{"formula": "Ca₂Cu₃Ga", "sg": "P6₃/mmc", "xc": "HISS", "theoretical bandgap energy [eV]": 0.0}
{"formula": "Cs₃AgF₄", "sg": "Immm", "case": "neutral Cs monovacancy (6-fold site), 32-atom cell, from the pure elements", "xc": "r²SCAN+D3(BJ)-ATM", "defect formation energy [eV]": 4.2}
{"formula": "(112̄0) Zr₂NiP₂ surface", "sg": "P6₃/mmc", "case": "5.6 Å film", "xc": "HSE06", "theoretical bandgap energy [eV]": 0.0}
{"formula": "Na₂AcYSe₄", "sg": "P2/m", "case": "neutral Ac monovacancy, 32-atom cell", "xc": "r2SCAN", "net spin magnetic moment per cell [μB]": 3, "largest local magnetic moment (spin contribution) [μB]": 0.402}
{"formula": "Pt₆AuIn", "sg": "P4/mmm", "xc": "r2SCAN", "unit cell dimension a [Å]": 3.998, "lattice parameter c [Å]": 8.023}
{"formula": "Ti4SnC2Se", "sg": "P-6m2", "xc": "r2SCAN", "unit cell dimension a [Å]": 3.215, "lattice parameter c [Å]": 12.67}
{"formula": "K₂AgCoH₆", "sg": "P3̄m1", "xc": "HSE06", "theoretical minimum direct band gap [eV]": 3.392, "harmonic average of the effective mass of holes over crystal directions [m₀]": 1.413}
{"formula": "Cd4HgO5", "sg": "I4/m", "xc": "PBEsol", "E_form [eV/atom]": -0.9}
{"formula": "Au3Ag4In2", "sg": "C2/m", "case": "(100) surface, 8.8 Å film", "xc": "LDA", "theoretical bandgap energy [eV]": 0.0}
{"formula": "MnCoFe₃Ni₃", "sg": "I4mm", "xc": "PBEsol", "volume [Å³/atom]": 11}
{"formula": "PdZn8", "sg": "I4/mmm", "case": "(110) surface, 11.5 Å film", "xc": "r²SCAN+SOC", "E_vac − EF [eV]": 4.4}
{"formula": "(112̄0) YH₂Cl surface", "sg": "P6/mmm", "case": "11.4 Å film", "xc": "PBEsol", "specific surface energy [J m⁻²]": 0.6}
{"formula": "Cd2AlBiO6", "sg": "R3", "case": "neutral Cd vacancy (site 1 of 2), 40-atom cell", "xc": "r2SCAN", "average displacement of first-nearest-neighbor atoms away from the defect site [Å]": 0.065, "maximum atomic displacement in the host lattice [Å]": 0.166}
{"formula": "YSc₂In₃N₆", "sg": "Pmm2", "case": "neutral In monovacancy (site 3 of 3), 24-atom cell", "xc": "N12", "remark": "doubtful: the moment doesn't fit the electron count, so bands are partly filled on this k-mesh", "net spin magnetic moment per cell [μB]": 0.847, "largest local magnetic moment (spin contribution) [μB]": 0.124}
{"formula": "(010) HfTi₂GeO₈ surface", "sg": "Immm", "case": "9.7 Å film", "xc": "PBEsol", "specific surface energy [J m⁻²]": 1.1}
{"formula": "Ge4C", "sg": "C2/m", "case": "(110) surface, 10.8 Å film", "xc": "AM05", "remark": "doubtful: it includes the strain energy of another functional's geometry", "specific surface energy [J m⁻²]": 0.9}